the gas-phase dissociative ionization e⁻ + NiHCl → NiH⁺ + Cl + 2 e⁻
functional: B2GP-PLYP-D3(BJ)//ωB97X-D3(BJ)
remark: not checked against measurements
thermodynamic threshold energy at 0 K: 11.91 eV

gas-phase ion-pair formation e⁻ + GaH2Et → GaH2⁻ + C2H5⁺ + e⁻
functional: r2SCAN-D4//ωB97X-D3(BJ)
remark: not checked against measurements
thermodynamic threshold energy at 0 K: 9.93 eV

gas-phase dissociative electron attachment e⁻ + PHEt → PH + C2H5⁻
functional: ωB97M-V//ωB97X-D3(BJ)
remark: not checked against measurements
thermodynamic threshold energy at 0 K: 3.04 eV

gas-phase DEA reaction MoHCl3 + e⁻ → MoHCl2 + Cl⁻
functional: B2GP-PLYP-D3(BJ)//ωB97X-D3(BJ)
remark: not checked against measurements
thermodynamic threshold energy at 0 K: 0.45 eV